{"formula": "thermal ALD of Ni₂Al₃ from Ni(EtCp)2 first and Al(CH₃)₃ second, on an Al-terminated Ni₂Al₃(101̄1) surface", "case": "doses: 10 Pa for 2 s then 100 Pa for 10 s, with 5 s purges", "xc": "a mean-field microkinetic model on RPBE//rev-vdW-DF2 (worse than guessing on published processes)", "remark": "this model missed its lab check; the model has no sink for the precursor's carbon, so any that stays limits growth; saturation is unsure, as dense layers rebuild the surface; the cycles deposit an excess of the co-reactant's metal, with solid C favoured; the co-reactant alone keeps depositing its own metal", "net Al atom uptake per ALD cycle at 400 °C [atoms/nm²]": 21, "net Ni atom uptake per ALD cycle at 400 °C [atoms/nm²]": 0.00}
{"formula": "thermal ALD recipe for IrAl on IrAl(110) (Al/Ir termination, pulse 1: Ir(acac)(CO)₂, pulse 2: Al(CH₃)₂Cl, pulse 3: H₂)", "case": "doses: 10 Pa for 2 s then 100 Pa for 10 s then 100 Pa for 10 s, with 5 s purges, acac: acetylacetonate", "xc": "a mean-field microkinetic model on optB88-vdW//rev-vdW-DF2 (worse than guessing on published processes)", "remark": "this model missed its lab check; growth from the precursor alone may be false; the model has no sink for the precursor's carbon, so any that stays limits growth; some by-products' volatility is assumed; no growth of IrAl, with solid Al2O3 favoured; that may be false, as this functional puts deposition too far uphill", "net Al atom uptake per ALD cycle at 200 °C [atoms/nm²]": 0.12, "net Ir atom uptake per ALD cycle at 200 °C [atoms/nm²]": 0.12}
{"formula": "thermal ALD of NiAl on Al-terminated NiAl(100) from Ni(dmap)2, then Al(CH3CH(CH2)CH3)3", "case": "doses: 10 Pa for 2 s then 100 Pa for 10 s, with 5 s purges, dmap: 1-dimethylamino-2-propoxide", "xc": "a mean-field microkinetic model on r2SCAN+rVV10//rev-vdW-DF2 (worse than guessing on published processes)", "remark": "this model missed its lab check; growth from the precursor alone may be false; the precursor already loosens a ligand as it lands; the model has no sink for the precursor's carbon, so any that stays limits growth; saturation is unsure, as dense layers rebuild the surface; unlimited, CVD-like growth from an endless supply of gas, off the film's composition, with solid C favoured; the amount may depend on the film's assumed reach; the co-reactant alone keeps depositing its own metal", "net Al atom uptake per ALD cycle at 200 °C [atoms/nm²]": 1100, "net Ni atom uptake per ALD cycle at 200 °C [atoms/nm²]": 720}
{"formula": "thermal ALD of RuAl on Al-terminated RuAl(100) from Ru(tmm)(CO)3, then Al(CH3CH(CH2)CH3)3", "case": "doses: 10 Pa for 2 s then 100 Pa for 10 s, with 5 s purges, tmm: trimethylenemethane", "xc": "a mean-field microkinetic model on rev-vdW-DF2 (worse than guessing on published processes)", "remark": "this model missed its lab check; growth from the precursor alone may be false; the model has no sink for the precursor's carbon, so any that stays limits growth; no growth of RuAl, with solid C favoured; that may be false, as this functional puts deposition too far uphill; the co-reactant alone keeps depositing its own metal", "net Al atom uptake per ALD cycle at 200 °C [atoms/nm²]": 0.040}
{"formula": "thermal ALD of RhAl on Al/Rh-terminated RhAl(110) from RhCp(CO)2, then Al(CH3CH(CH2)CH3)3", "case": "doses: 10 Pa for 2 s then 100 Pa for 10 s, with 5 s purges", "xc": "a mean-field microkinetic model on rev-vdW-DF2 (worse than guessing on published processes)", "remark": "this model missed its lab check; the model has no sink for the precursor's carbon, so any that stays limits growth; no growth of RhAl; that may be false, as this functional puts deposition too far uphill; not yet steady", "net Al atom uptake per ALD cycle at 100 °C [atoms/nm²]": 0.015, "net Rh atom uptake per ALD cycle at 100 °C [atoms/nm²]": 0.015}
{"formula": "thermal ALD of ZrAl3 on Al-terminated D023-ZrAl3(110) from ZrBr4, then AlH3(N(CH3)3)", "case": "doses: 10 Pa for 2 s then 100 Pa for 10 s, with 5 s purges", "xc": "a mean-field microkinetic model on r2SCAN+rVV10//rev-vdW-DF2 (worse than guessing on published processes)", "remark": "this model missed its lab check; some by-products' volatility is assumed; the cycles deposit an excess of the co-reactant's metal, off the film's composition; the co-reactant alone keeps depositing its own metal", "net Al atom uptake per ALD cycle at 200 °C [atoms/nm²]": 150000, "net Zr atom uptake per ALD cycle at 200 °C [atoms/nm²]": 0.78, "net Al atom uptake per ALD cycle at 300 °C [atoms/nm²]": 4.2e+06, "net Zr atom uptake per ALD cycle at 300 °C [atoms/nm²]": 2.6}